Computed values

r²SCAN+rVV10 gives one H2 molecule in densified glassy SiO2 (remark: not checked against measurements; the glass is a bond-switching model) a ΔE_sol (free gas → lowest-energy site, negative if exothermic, median over 5 cells) of -0.10 eV and a ΔE_sol with ZPE (most stable site, relative to the free gas, < 0 if bound, median of 5 cells) of -0.01 eV.